{"compound": "C21H14N4", "space_group": "P-1", "method": "r²SCAN+rVV10", "nearest neighbours (C–H) [Å]": 1.08, "nearest neighbours (C–N) [Å]": 1.15, "nearest neighbours (C–C) [Å]": 1.33}